Simulation summary

Formula & Symmetry & System & Theory & Remark & Result \\
\hline
Ge3N4 & P31c & -2.4% uniaxial strain along [11-20] & r²SCAN+D3(BJ) & - & energy relative to the unstrained structure 5.733 meV atom⁻¹; uniaxial normal stress (compression negative) -6.146 GPa \\
PtCs$_2$F$_4$Cl$_2$ & I4/mmm, No. 139 & - & r²SCAN & without LO-TO splitting & top zone-centre optical mode 561 cm-1 \\